First-principles data

* MoMgSrBaO₆ (F-43m, #216): PET-MAD-S 1.6 (machine-learned potential) (remark: without LO-TO splitting) top zone-centre optical mode 800 cm-1